Within r2SCAN, Sr on Hf's site next to interstitial H in HfZrO4 in Pc (polar orthorhombic phase, Hf and Zr in alternate (001) planes, charge -1) (remark: such values missed their lab check, which had only other elements) is found to have an initial-state Zr 3d core-level shift ΔEB with respect to the perfect crystal for the atom at 2.7 Å from the defect centre of -0.16 eV, an initial-state Hf 4f core-level shift ΔEB with respect to the perfect crystal for the atom at 3.0 Å from the defect centre of -0.04 eV, an initial-state Zr 3d core-level shift ΔEB with respect to the perfect crystal for the atom at 3.8 Å from the defect centre of -0.38 eV and an initial-state Hf 4f core-level shift ΔEB with respect to the perfect crystal for the atom at 4.1 Å from the defect centre of -0.14 eV.